Computed values

amorphous Sb18Ge5S58Te19 was studied in r2SCAN+rVV10 (remark: a learned potential made the glass; this method failed its lab check; its conductivities tend to be low), where its Allen–Feldman thermal conductivity κ_AF at room temperature equals 0.162 W/mK and its thermal diffusivity D at room temperature equals 0.122 mm²/s.
amorphous Zn0.57Al0.18Si0.18Sn0.07Ox was studied in r2SCAN+rVV10 (remark: a learned potential made the glass; this method failed its lab check; its conductivities tend to be low), where its Allen–Feldman thermal conductivity κ_AF at room temperature equals 0.754 W/mK and its thermal diffusivity D at room temperature equals 0.299 mm²/s.
amorphous zinc indium gallium oxide (Zn0.43In0.33Ga0.24O1.285) was studied in r2SCAN+rVV10 (remark: a learned potential made the glass; this method failed its lab check; its conductivities tend to be low), where its Allen–Feldman thermal conductivity κ_AF at room temperature equals 0.780 W/mK and its thermal diffusivity D at room temperature equals 0.299 mm²/s.
amorphous Ge31Sb30Se34S5 was studied in r2SCAN+rVV10 (remark: a learned potential made the glass; this method failed its lab check; its conductivities tend to be low), where its Allen–Feldman thermal conductivity κ_AF at room temperature equals 0.161 W/mK and its thermal diffusivity D at room temperature equals 0.115 mm²/s.